PBEsol ΔSCF on r2SCAN+rVV10 geometries gives a C atom (in C5H9N2, which has no bond to the surface; bonded to 3 H and N; one of 2 alike) of reacted 1,3-dimethylimidazol-2-ylidene (turned into C5H9N2 (with H from the slab, with no bond to the surface)) on Si0.5Ge0.5(100)-(2×1), with one H on each dimer atom (coverage 0.82 per nm²) (remark: one random arrangement of the alloy; other products may be lower) a core-level C 1s binding energy (from the vacuum level of the adsorbate-free surface, calibrated to one measured line) of 290.98 eV.
transition-state theory on rev-vdW-DF2//r2SCAN+rVV10 (no better than guessing on published processes) gives the initial uptake of HfCl4 after the inhibitor 1-hexyne (100 Pa; a layer with a one-molecule gap in each cell wherever it stays) on bare W(110) against amorphous Si3N4 having 4.3 NH2 and 4.3 NH sites per nm² (partial pressure of the precursor: 10 Pa) (remark: this method missed its lab check on sticking probabilities; first steps on ideal surfaces, not a film's selectivity; one patch of a glass that a learned potential made; the slab has a lower form; this approach missed its lab check on selectivity; uptake on Si3N4 may be too high; uptake on W(110) is rough) a log10 of the uptake rate on W(110) over that on Si3N4 (150 °C) of -18.9.
GGA-PBEsol predicts that N at the Σ17 (530)[001] symmetric tilt grain boundary in bcc Mo (one solute atom per 0.87 nm²) (remark: the same calculation in r2SCAN missed its lab check) has a segregation energy from an interstitial site in bulk Mo (negative if bound) (most stable site) of -1.89 eV.
harmonic transition-state theory on rev-vdW-DF2 gives the elementary step AlH(CH3)2Cl* + ScCl2* → AlH(CH3)Cl* + Sc(CH3)Cl2* on Al/Sc-terminated Al3Sc(111) (remark: this method missed its lab check on barriers; the saddle is only one stage's, and another may be higher; the barrier may be too low, as DFT didn't follow the whole path; DFT didn't follow the whole path) a log10 of the forward rate constant in s⁻¹ (200 °C, per site at unit coverages) of 8.0, a log10 of the forward rate constant in s⁻¹ (300 °C, per site at unit coverages) of 8.6, a log10 of the forward rate constant in s⁻¹ (400 °C, per site at unit coverages) of 9.1 and a log10 of the backward rate constant in s⁻¹ (300 °C, per site at unit coverages) of 8.3.
HISS gives Sn on Si's site next to interstitial H in diamond cubic Si (space group Fd-3m) (net spin 1 μB at charge 0 and 0 μB at charge -1) (remark: one charge is never the lowest (negative U); such barriers missed their lab check, and real ones can be far lower) a Marcus capture barrier (electron capture at charge 0) of 0.50 eV and a Marcus capture barrier (hole capture at charge -1) of 0.82 eV.
RPBE on rescaled r2SCAN geometries predicts that F trapped at a vacancy of Ti in TiAlN2 (space group I41/amd) (F next to 2 Ti and 5 N and 1 Al, one Al atom moved from its own site to a site of Ti, including the vacancy's formation, F taken from F2 gas, removed Ti referred to the pure element) (remark: not checked against measurements) has a solution energy (without zero-point energy) of 2.93 eV and a solution energy (with zero-point energy from r2SCAN) of 2.98 eV.
transition-state theory on r2SCAN+rVV10 gives (cyclopentadienyl)tris(dimethylamido)hafnium adsorbed on a full inhibitor layer of 1,2,4-triazole (bound by triazole → C2H2N3* + ½ H2; 5.4 per nm²), less one molecule per cell, on bare Cu(111) (1.48 nm² cell) (remark: not checked against measurements; the inhibitors move aside, over an unknown barrier; with estimated vibrations) a Arrhenius activation energy of molecular desorption (250 °C) of 1.30 eV, a log10 of the prefactor of molecular desorption in s⁻¹ (250 °C) of 19.5, a log10 of the rate constant of molecular desorption in s⁻¹ (150 °C) of 3.9, a log10 of the rate constant of molecular desorption in s⁻¹ (250 °C) of 6.9 and a log10 of the rate constant of molecular desorption in s⁻¹ (350 °C) of 8.9.
PBEsol ΔSCF on r2SCAN+rVV10 geometries predicts that an F atom (bonded to 3 Ru of the surface; one of 2 alike) of the adsorbed product of the step WF5* → WF4* + F* (earlier: WF6 dissociates at its bond to F) on Ru(0001) (clean surface) (adsorbate coverage of 0.99 per nm²) (remark: its lab check passed, but had no case like this; the product may have lower forms) has a core-level F 1s binding energy (from the Fermi level, calibrated to one measured line) of 683.29 eV.
r2SCAN meta-GGA predicts that a Zn atom (neighbours O at 1.97, 1.98, 2.01 and 2.02 Å; nearest metal Zn at 2.89 Å; 5.1 Å from the defect) at an O vacancy holding one H (charge 0; as H on metal; the missing O was bonded to 2 Ga and 1 Zn; nearest metals Ga at 1.9 Å, Zn at 2.5 Å, Ga at 2.7 Å, Zn at 3.1 Å and Zn at 3.2 Å) in In-Ga-Zn oxide (amorphous, 1:1:2 metal atomic ratio) (remark: not checked against measurements; a learned potential made the glass; the isotropic part lacks core polarization; this form is never the stable one in HSE06) has an isotropic ⁶⁷Zn hyperfine coupling of 20.3 MHz, a principal ⁶⁷Zn hyperfine value (smallest in size) of 19.2 MHz, a principal ⁶⁷Zn hyperfine value (middle in size) of 19.5 MHz and a principal ⁶⁷Zn hyperfine value (largest in size) of 22.1 MHz.
PBE0-D3(BJ) predicts that the gas-phase reaction Cu(dmap)2 + HF → CuF(dmap) + Hdmap (dmap: 1-dimethylamino-2-propoxo) has a magnitude of the transition state's imaginary frequency of 132 cm-1, a F-H distance in the transition state (breaking bond) of 1.350 Å, a Cu-O distance in the transition state (breaking bond) of 2.135 Å, a O-H distance in the transition state (forming bond) of 1.060 Å and a Cu-F distance in the transition state (forming bond) of 2.200 Å.
DD-RSH-CAM gives a P substitutional on In in w-InN a distance from the P atom to its nearest neighbour, N (charge +2) of 1.71 Å and a displacement of the P atom from the lattice site (charge +2) of 0.00 Å.
GGA-PBEsol gives vacancy-compensated Ca-doped wurtzite Al0.75Sc0.25N (Ca on 6.25% of cation sites, vacancies on 2.08% of N sites) (no applied stress, one SQS realization with cell contents Al33Sc12Ca3N47) (remark: the same calculation in r2SCAN+rVV10 missed its lab check) an electromechanical coupling kt² of 21.8 %.
r2SCAN on HSE06 geometries gives a Cr substitutional on Ga in beta-Ga2O3 (charge +1, spin 1, on the Ga site with 6 O at a mean 2.00 Å, about Cs symmetry, nucleus: O with 1 Cr at 1.85 Å and 2 Ga at 1.89 Å, 1.85 Å from the atom with the most spin) a quadrupole coupling eQVzz/h of ¹⁷O of 3.55 MHz and a net spin on the atom (in its Voronoi cell) of -0.054 electrons.
ωB97M-V with measured sublimation enthalpies and rev-vdW-DF2's formation energy of the solid gives the reaction TiCpCl3(g) + 10 SiHCl3(g) → TiSi2(s) + 7 SiCl4(g) + SiCl2(g) + 5/2 C2H4(g) + H2(g) + 3 HCl(g) (remark: this method missed its lab check) a reaction enthalpy at 298 K of 3.71 eV.
PBEsol on r2SCAN+rVV10 geometries gives SrHfO3 perovskite with 2 N on O sites and 1 oxygen vacancy per 8 f.u. (most stable configuration found, fully relaxed, P1 symmetry, pseudocubic a ≤ b ≤ c) (remark: not checked against measurements) a mean Born effective charge of O along a of -2.84 e, a mean Born effective charge of O along b of -2.58 e, a mean Born effective charge of O along c of -2.79 e, a mean Born effective charge of N along a of -1.95 e, a mean Born effective charge of N along b of -3.44 e and a mean Born effective charge of N along c of -3.37 e.
B3LYP-D4/C-PCM predicts that the intermediate in the aqueous cleavage of the Si-O bond of Si(OH)3-OSiH3 (a cluster model of SiO2) by F⁻ (1 further explicit water, etchant at 1 mol/L, associative path; at this point: adduct) has a Si-O distance (bond to the leaving group) of 1.746 Å, a Si-F distance (new bond) of 1.771 Å and an angle between the new bond and the bond to the leaving group of 180 degrees.
harmonic transition-state theory on RPBE//rev-vdW-DF2 predicts that surface decomposition of CH2OH* to HCHO* + H* on the Si termination of tetragonal-phase MoSi2(112) has a log10 of the forward rate constant in s⁻¹ (200 °C) of -0.1, a log10 of the forward rate constant in s⁻¹ (300 °C) of 2.0, a log10 of the forward rate constant in s⁻¹ (400 °C) of 3.4 and a log10 of the backward rate constant in s⁻¹ (300 °C, per site at unit coverages) of -1.5.
HSE06-D3//r2SCAN+rVV10 predicts that pyrrole adsorbed on bare α-Al2O3(0001) (adsorbed without dissociation, 0.73/nm²) has an adsorption energy (negative if bound) of -1.50 eV.
PBEsol + a Boltzmann size-effect model predicts that hexagonal close-packed Re (monocrystalline with (10-10) top facet, current flow along [-12-10], zero surface specularity) (remark: not checked against measurements; the lattice has imaginary phonons at 295 K in one or more functionals) has a square-wire resistivity at 295 K (5 nm wide) of 29.4 μΩ cm, a square-wire resistivity at 295 K (10 nm wide) of 21.5 μΩ cm and a square-wire resistivity at 295 K (20 nm wide) of 17.6 μΩ cm.
LDA on r2SCAN+rVV10 geometries predicts that Ta_Hf at the 180° domain wall on (010) in polar orthorhombic Hf0.5Zr0.5O2 (space group Pca2_1) (same tetragonal pattern in both domains, no polar-layer offset, cation species alternating by plane along [001], defect charge +1, site (0, 0, 0) of the nonpolar parent cell, wall area per defect 53 Å², wall moving by the shift-inside path (O stays within its cation tetrahedron)) (remark: not checked against measurements) has a barrier for the same area of wall without the defect of 0.080 eV.
GGA-PBEsol predicts that RuAl (space group Pm-3m) (under (110)[001] shear, all other stress components relaxed) (remark: not checked against measurements; in r2SCAN an instability sets in before the peak) has an engineering shear strain at the peak stress of 22.8 %.
DD-PBE0 gives N on O's site in amorphous In-Ga-Zn oxide (In:Ga:Zn = 1:1:4) (at an O site originally bonded to Ga at 1.84 Å, Zn at 1.99 Å, In at 2.18 Å, Zn at 2.25 Å, Fermi level at the conduction band minimum, against ½N2 and ½O2) (remark: a learned potential made the glass; not checked against measurements, and a related check on crystals missed; a single hole may be bound too weakly; one site in one model) a formation energy (charge 0) of 4.71 eV.
rev-vdW-DF2 predicts that the bond scission step Si(CH3)(OC(CH3)(CHC(CH3)(O)))(a) → SiOC(CH3)(CHC(CH3)(O))(a) + CH3(a) on the Ni(111) facet (remark: this method missed its lab check) has an activation barrier from the adsorbed reactant of 1.47 eV.
optB88-vdW//r2SCAN+rVV10 gives pyridine adsorbed on methylated amorphous SiO2 (a model of SiOCH), with 2.8 Si-CH3 and 1.4 OH per nm² (1.45 nm² cell) (remark: not checked against measurements; one patch of a glass that a learned potential made; the slab may have a lower form) a molecular adsorption energy (negative if bound) of -0.98 eV.